{"formula": "Ta2ZrN3", "sg": "Ima2", "xc": "optB88-vdW", "computed energy band gap [eV]": 0.0}
{"formula": "NaSnAs", "sg": "P3m1", "xc": "WC", "atomic volume [Å³ per atom]": 27}
{"formula": "In3AlAs2Sb2", "sg": "P3m1", "xc": "GAM", "lowest zone-center optical phonon frequency (negative if imaginary) [1/cm]": 32.54}
{"formula": "WNi", "sg": "Cmcm", "xc": "r2SCAN", "remark": "doubtful", "⟨vF⟩ [10⁵ m/s]": 3.869}
{"formula": "MnNi3Ga2", "sg": "P-3m1", "xc": "OFR2", "enthalpy of formation [eV/atom]": -0.3}
{"formula": "Sc4In2AsTe", "sg": "Cmmm", "xc": "r2SCAN", "bulk modulus [GPa]": 64}
{"formula": "MnMo3Co4", "sg": "I4/mmm", "xc": "MACE-MPA-0 (machine-learned potential)", "enthalpy of formation [eV/atom]": 0.0}
{"formula": "Sn3Pb3Si2", "sg": "P3m1", "case": "+0.5% biaxial strain in the (0001) plane", "xc": "r2SCAN", "remark": "without LO-TO splitting", "maximum zone-center phonon frequency (no LO-TO splitting) [1/cm]": 406}
{"formula": "CaS2", "sg": "I4/mcm", "xc": "PET-OMAD-S (machine-learned potential)", "enthalpy of formation [eV/atom]": -1.5}
{"formula": "CsNbF6", "sg": "R-3m", "xc": "HSE06", "computed energy band gap [eV]": 7.7}
{"formula": "HfNbRu2N4", "sg": "P3m1", "xc": "vdW-DF3-opt1", "remark": "doubtful: it includes the strain energy of another functional's geometry", "enthalpy of formation [eV/atom]": -0.6}
{"formula": "Au2GeSb", "sg": "R-3m", "xc": "HSE06", "atomic volume [Å³ per atom]": 21}
{"formula": "Sc3AlO", "sg": "Pm-3m", "case": "on the lattice of Sc3GaO", "xc": "r2SCAN+rVV10", "computed energy band gap [eV]": 0.0}
{"formula": "YVO4", "sg": "I41/amd", "case": "biaxially strained by -1.5% in the (001) plane", "observed": "unstrained YVO4 (I41/amd): band gap 3.8 eV", "xc": "PBEsol", "computed energy band gap [eV]": 2.9}
{"formula": "CaTaN2", "sg": "R-3m", "xc": "PBEsol", "bulk modulus [GPa]": 214}
{"formula": "MoRu2Al", "sg": "P4/mmm", "xc": "PBEsol", "atomic volume [Å³ per atom]": 14}